4H-SiC [P63mc], Bi on C's site, 4H polytype, hexagonal (h) C site, charge +1, no free-carrier scattering, 1e20 defects/cm³, averaged over directions by PBEsol (partly with r2SCAN force constants) + T-matrix and Boltzmann transport (remark: the same calculation in r2SCAN missed its lab check on dopants that give free carriers; the defect's scattering is probably a little low; from a small supercell, whose images affect the defect strongly) → phonon thermal conductivity at 300 K with mean free paths limited to 20 nm by boundary scattering 23.5 W/(m K), phonon thermal conductivity at 300 K with mean free paths limited to 100 nm by boundary scattering 48.6 W/(m K), phonon thermal conductivity at 300 K with mean free paths limited to 1000 nm by boundary scattering 74.8 W/(m K)
diamond (carbon), Al on a lattice site (Al_C), -1 charge state, 1 × 10²⁰ defects per cm³, excluding phonon scattering by free carriers by HSE06 (partly with r2SCAN force constants) + T-matrix and Boltzmann transport (remark: the same calculation in r2SCAN missed its lab check on dopants that give free carriers) → phonon thermal conductivity at 300 K with mean free paths limited to 20 nm by boundary scattering 63.0 W/(m K), phonon thermal conductivity at 300 K with mean free paths limited to 100 nm by boundary scattering 171 W/(m K), phonon thermal conductivity at 300 K with mean free paths limited to 1000 nm by boundary scattering 378 W/(m K)
alpha-aluminum(III) oxide [#167], substitutional Ca impurity at the Al site (Ca_Al), charge state -1, free-carrier scattering neglected, defect concentration 1 × 10²⁰ cm⁻³, directionally averaged by HSE06 (partly with r2SCAN force constants) + T-matrix and Boltzmann transport (remark: the same calculation in r2SCAN missed its lab check on dopants that give free carriers) → phonon thermal conductivity at 300 K with the defect's mass mismatch but unchanged force constants 36.6 W/(m K)
zinc-blende InP [F-43m], vacancy on P's site, charge +1, no free-carrier scattering by r2SCAN + T-matrix and Boltzmann transport (remark: this method missed its lab check on dopants that give free carriers; the defect's scattering is probably a little low; a lower structure may have been missed; this charge state may not be the stable one) → lattice heat conductivity for 1 × 10¹⁷ defects per cubic centimetre at 300 K 62.9 W/(m K), phonon thermal conductivity at 300 K and a defect density of 1 × 10¹⁸ cm⁻³ 54.5 W/(m K), lattice thermal conductivity at 300 K for a defect concentration of 1 × 10¹⁹ cm⁻³ 33.1 W/(m K), phonon thermal conductivity at 300 K and a defect density of 1 × 10²⁰ cm⁻³ 14.0 W/(m K)
beta-trisilicon tetranitride, substitutional vanadium impurity at the Si site, charge state -1, 2 unpaired electrons, free-carrier scattering neglected, defect concentration 1 × 10²⁰ cm⁻³ by HSE06 (partly with r2SCAN force constants) + T-matrix and Boltzmann transport (remark: the same calculation in r2SCAN missed its lab check on dopants that give free carriers; the defect's scattering is probably a little low; leaves out scattering by the defect's spin or reorientation; this method makes the pure crystal's conductivity far too high) → in-plane (⊥ c) lattice thermal conductivity at 300 K 67.1 W/(m K), lattice thermal conductivity along the c axis at 300 K 121 W/(m K)
tetragonal rutile tin(IV) oxide, substitutional Fe impurity at the Sn site (Fe_Sn), charge state +1, 3 unpaired electrons, free-carrier scattering neglected, defect concentration 1 × 10²⁰ cm⁻³ by r2SCAN + T-matrix and Boltzmann transport (remark: this method missed its lab check on dopants that give free carriers; the defect's scattering is probably a little low; leaves out scattering by the defect's spin or reorientation; the change in the bonds probably reaches beyond the atoms calculated) → in-plane (⊥ c) lattice thermal conductivity at 300 K 33.3 W/(m K), lattice thermal conductivity along the c axis at 300 K 47.1 W/(m K)
AlN (aluminium nitride), substitutional Ce impurity at the Al site (Ce_Al), defects of charge +1, no scattering by free electrons or holes, mean over crystal directions by PBEsol (partly with r2SCAN force constants) + T-matrix and Boltzmann transport (remark: the same calculation in r2SCAN missed its lab check on dopants that give free carriers; the defect's scattering is probably a little low) → lattice heat conductivity for 1 × 10¹⁷ defects per cubic centimetre at 300 K 309 W/(m K), phonon thermal conductivity at 300 K and a defect density of 1 × 10¹⁸ cm⁻³ 290 W/(m K), lattice thermal conductivity at 300 K for a defect concentration of 1 × 10¹⁹ cm⁻³ 225 W/(m K), phonon thermal conductivity at 300 K and a defect density of 1 × 10²⁰ cm⁻³ 100 W/(m K), κL at 300 K with 1 × 10²¹ defects/cm³ 24.6 W/(m K)
monoclinic gallium sesquioxide, substitutional W impurity at the Ga site (W_Ga), octahedrally coordinated Ga site, q = +3, defect density 1e20 cm⁻³, without phonon-carrier scattering, orientation-averaged by r2SCAN + T-matrix and Boltzmann transport (remark: this method missed its lab check on dopants that give free carriers; the defect's scattering is probably a little low; the change in the bonds probably reaches beyond the atoms calculated) → lattice thermal conductivity κL at 300 K including only the force-constant perturbation of the defect 11.6 W/(m K)
InAs (indium monoarsenide), substitutional Te impurity at the As site (Te_As), +1 charge state, 1 × 10²⁰ defects per cm³, excluding phonon scattering by free carriers by HSE06 (partly with r2SCAN force constants) + T-matrix and Boltzmann transport (remark: the same calculation in r2SCAN missed its lab check on dopants that give free carriers; the defect's scattering is probably a little low) → phonon thermal conductivity at 300 K with mean free paths limited to 20 nm by boundary scattering 3.08 W/(m K), phonon thermal conductivity at 300 K with mean free paths limited to 100 nm by boundary scattering 6.50 W/(m K), phonon thermal conductivity at 300 K with mean free paths limited to 1000 nm by boundary scattering 12.8 W/(m K)
zincblende boron monophosphide [#216], substitutional Si impurity at the P site (Si_P), -1 charge state, 1 × 10²⁰ defects per cm³, excluding phonon scattering by free carriers by PBEsol (partly with r2SCAN force constants) + T-matrix and Boltzmann transport (remark: the same calculation in r2SCAN missed its lab check on dopants that give free carriers; the change in the bonds probably reaches beyond the atoms calculated) → phonon thermal conductivity at 300 K with mean free paths limited to 20 nm by boundary scattering 32.8 W/(m K), phonon thermal conductivity at 300 K with mean free paths limited to 100 nm by boundary scattering 98.8 W/(m K), phonon thermal conductivity at 300 K with mean free paths limited to 1000 nm by boundary scattering 257 W/(m K)
ZnInGaO4 (IGZO) [#160], substitutional As impurity at the Ga site (As_Ga), ordered model, q = 0, defect density 1e20 cm⁻³, orientational average by r2SCAN + T-matrix and Boltzmann transport (remark: this method missed its lab check; the real, disordered material conducts heat much less well; rough, as an atom is too loosely held to be harmonic) → phonon thermal conductivity at 300 K with mean free paths limited to 20 nm by boundary scattering 4.64 W/(m K), phonon thermal conductivity at 300 K with mean free paths limited to 100 nm by boundary scattering 7.18 W/(m K), phonon thermal conductivity at 300 K with mean free paths limited to 1000 nm by boundary scattering 11.2 W/(m K)
monoclinic hafnium(IV) oxide, substitutional P impurity at the Hf site (P_Hf), defect charge +1, with off-site relaxation of P, no phonon scattering by electrons or holes, mean over crystal directions by PBEsol (partly with r2SCAN force constants) + T-matrix and Boltzmann transport (remark: the same calculation in r2SCAN missed its lab check on dopants that give free carriers; the defect's scattering is probably a little low; the host's anharmonic force constants fit less well than usual) → lattice heat conductivity for 1 × 10¹⁷ defects per cubic centimetre at 300 K 13.1 W/(m K), phonon thermal conductivity at 300 K and a defect density of 1 × 10¹⁸ cm⁻³ 13.0 W/(m K), lattice thermal conductivity at 300 K for a defect concentration of 1 × 10¹⁹ cm⁻³ 12.3 W/(m K), phonon thermal conductivity at 300 K and a defect density of 1 × 10²⁰ cm⁻³ 8.82 W/(m K), κL at 300 K with 1 × 10²¹ defects/cm³ 4.00 W/(m K)
GaN (gallium mononitride), interstitial O atom (O_i), charge state -2, free-carrier scattering neglected, defect concentration 1 × 10²⁰ cm⁻³, directionally averaged by PBEsol (partly with r2SCAN force constants) + T-matrix and Boltzmann transport (remark: the same calculation in r2SCAN missed its lab check on dopants that give free carriers; the defect's scattering is probably a little low) → phonon thermal conductivity at 300 K with mean free paths limited to 20 nm by boundary scattering 14.9 W/(m K), phonon thermal conductivity at 300 K with mean free paths limited to 100 nm by boundary scattering 30.0 W/(m K), phonon thermal conductivity at 300 K with mean free paths limited to 1000 nm by boundary scattering 52.3 W/(m K)
zincblende Ge0.5Si0.5, substitutional Hf impurity at the Ge site (Hf_Ge), ordered approximant, charge state 0, Hf in its relaxed off-site position by HSE06 (partly with r2SCAN force constants) + T-matrix and Boltzmann transport (remark: the same calculation in r2SCAN missed its lab check; from a small supercell, whose images affect the defect strongly; the real, disordered material conducts heat much less well) → lattice heat conductivity for 1 × 10¹⁷ defects per cubic centimetre at 300 K 130 W/(m K), phonon thermal conductivity at 300 K and a defect density of 1 × 10¹⁸ cm⁻³ 116 W/(m K), lattice thermal conductivity at 300 K for a defect concentration of 1 × 10¹⁹ cm⁻³ 73.8 W/(m K), phonon thermal conductivity at 300 K and a defect density of 1 × 10²⁰ cm⁻³ 29.8 W/(m K)
zinc-blende AlAs [F-43m], Ti on Al's site, charge +1, no free-carrier scattering, 1e20 defects/cm³ by PBEsol (partly with r2SCAN force constants) + T-matrix and Boltzmann transport (remark: the same calculation in r2SCAN missed its lab check on dopants that give free carriers; the defect's scattering is probably a little low) → lattice thermal conductivity κL at 300 K including only the force-constant perturbation of the defect 35.4 W/(m K)
cubic boron nitride, interstitial O atom (O_i), -2 charge state, 1 × 10²⁰ defects per cm³, excluding phonon scattering by free carriers by r2SCAN + T-matrix and Boltzmann transport (remark: this method missed its lab check on dopants that give free carriers; the defect's scattering is probably a little low) → lattice thermal conductivity at 300 K with defect scattering from force-constant changes only (defect mass neglected) 305 W/(m K)
GaAs (gallium monoarsenide), substitutional Gd impurity at the Ga site (Gd_Ga), neutral, defect concentration 1 × 10²⁰ cm⁻³ by r2SCAN + T-matrix and Boltzmann transport (remark: this method missed its lab check) → phonon thermal conductivity at 300 K with mean free paths limited to 20 nm by boundary scattering 5.35 W/(m K), phonon thermal conductivity at 300 K with mean free paths limited to 100 nm by boundary scattering 9.59 W/(m K), phonon thermal conductivity at 300 K with mean free paths limited to 1000 nm by boundary scattering 14.2 W/(m K)
rutile germanium(IV) oxide [#136], substitutional C impurity at the O site (C_O), direction-averaged, at a neutral defect density of 1e20 cm^-3 by PBEsol (partly with r2SCAN force constants) + T-matrix and Boltzmann transport (remark: the same calculation in r2SCAN missed its lab check; the change in the bonds probably reaches beyond the atoms calculated) → phonon thermal conductivity at 300 K with the defect's mass mismatch but unchanged force constants 44.8 W/(m K), lattice thermal conductivity κL at 300 K including only the force-constant perturbation of the defect 38.3 W/(m K)
MgO (magnesium monoxide), substitutional C impurity at the O site (C_O), q = +4, C relaxed off-site to a vacancy–interstitial-like geometry, no electron–phonon scattering, defect density 1e20 cm⁻³ by PBEsol (partly with r2SCAN force constants) + T-matrix and Boltzmann transport (remark: the same calculation in r2SCAN missed its lab check on dopants that give free carriers; the defect's scattering is probably a little low) → lattice thermal conductivity κL at 300 K including only the force-constant perturbation of the defect 31.7 W/(m K)
cubic diindium trioxide, interstitial Al atom (Al_i), +3 charge state, 1 × 10²⁰ defects per cm³, excluding phonon scattering by free carriers by HSE06 (partly with r2SCAN force constants) + T-matrix and Boltzmann transport (remark: the same calculation in r2SCAN missed its lab check on dopants that give free carriers; the defect's scattering is probably a little low) → lattice thermal conductivity at 300 K with defect scattering from force-constant changes only (defect mass neglected) 8.50 W/(m K)